Within r2SCAN meta-GGA, rock-salt strontium oxide (#225) (+0.8% biaxial strain in the (001) plane) is found to have a calculated density of 4.952 g/cm^3, a mean nearest-neighbour distance of 2.569 Å, a d_min(O–first shell) of 2.569 Å, a longest O–neighbour distance in the first coordination sphere of 2.601 Å and an ε⊥ (normal to the (001) plane) of -0.420 %. Experiment gives unstrained SrO (Fm-3m) a density of 4.9 g/cm³.
ZrRhAu2 (P4/mmm) was studied in r2SCAN meta-GGA, where its calculated density equals 14.20 g/cm^3, its mean nearest-neighbour distance equals 2.881 Å, its a equals 4.075 Å, its c-axis length equals 4.142 Å and its ⟨dNN⟩ (Zr site, 12-fold coordination) equals 2.897 Å.
Within DFT (PBEsol), MoFe₂Rh (#139) is found to have a calculated density of 10.56 g/cm^3, a mean nearest-neighbour distance of 2.576 Å, an a of 3.680 Å, a c-axis length of 7.213 Å and a ⟨dNN⟩ (Mo site, 12-fold coordination) of 2.585 Å.
Cs₂SeF₂Br₄ (#139) was studied in r2SCAN meta-GGA, where its calculated density equals 3.905 g/cm^3, its mean nearest-neighbour distance equals 2.628 Å, its a equals 7.523 Å, its c-axis length equals 10.56 Å and its average distance from Br to the nearest atom equals 2.607 Å.
Within r2SCAN meta-GGA, ordered Mg₀.₅Cd₀.₅PtO₃ (#146) is found to have a calculated density of 9.261 g/cm^3, a mean nearest-neighbour distance of 2.043 Å, an a of 5.357 Å, a c-axis length of 13.48 Å and a ⟨dNN⟩ (Cd site, 6-fold coordination) of 2.301 Å.
BaCaCuAl (R3m) was studied in r2SCAN meta-GGA, where its calculated density equals 3.300 g/cm^3, its mean nearest-neighbour distance equals 2.911 Å, its a equals 4.412 Å, its c-axis length equals 23.99 Å and its ⟨dNN⟩ (Al site, 3-fold coordination) equals 2.548 Å.
ordered Cd₀.₂₅Zn₀.₇₅S₀.₂₅Te₀.₇₅ (#38) was studied in r2SCAN meta-GGA, where its calculated density equals 5.420 g/cm^3, its mean nearest-neighbour distance equals 2.519 Å, its a equals 4.294 Å, its b equals 8.521 Å, its c-axis length equals 12.11 Å and its average distance between Zn and its 4 nearest neighbours equals 2.595 Å.
Ba₃Au₂Cu₂As₄ (#164) was studied in r2SCAN meta-GGA, where its calculated density equals 7.297 g/cm^3, its mean nearest-neighbour distance equals 2.701 Å, its a equals 4.403 Å, its c-axis length equals 16.71 Å and its ⟨dNN⟩ (Cu site, 4-fold coordination) equals 2.543 Å.